crystal  space group  case  method  remark  work function [eV]
Mo2RhNi(1 1 0) slab  Pmmm  11.0 Å film  HISS  -  4.9
WIrCo2  -  (010) film, about 9 Å thick ({10-10} on the underlying hexagonal axes)  r2SCAN  doubtful  5.0
HfPtPd2(1 0 0) slab  I4/mmm  9.9 Å film  r2SCAN+D3(BJ)  -  4.3
Mg5Bi(10-10) slab  R32  8.0 Å film  HSE06  -  3.4
Ru3RhAl4(1 1 0) slab  P4/mmm  10.5 Å film  HSE06  -  4.8
YZn3  -  (001) film, about 10 Å thick, with Cd for the outermost Zn  PBEsol  -  3.2
SrCaGa2(1 1 0) slab  Amm2  9.1 Å film  PBEsol  -  3.0
Sc3Ir2Ga4  -  (001) film, about 14 Å thick (on the ordered crystal's own axes), with Al for the outermost Ga  rev-vdW-DF2  -  4.5
Mn4FeNi5(1 0 0) slab  C2/m  11.5 Å film  r2SCAN  -  3.8
TeAsCl  P63mc  sheet, 3 layers  mBEEF  doubtful  7.5
ThP2S6  P42/m  (100) surface, 13.9 Å film  r2SCAN+SOC  -  5.6
CaFe2Si2(1 0 1) slab  I4/mmm  7.2 Å film  HSE12s  doubtful  4.5